DFT results

| compound | space group | theory | energy of formation [eV per atom] |
|---|---|---|---|
| rhombohedral LaAuTe2 | R-3m | DFT (PBEsol) | -0.74 |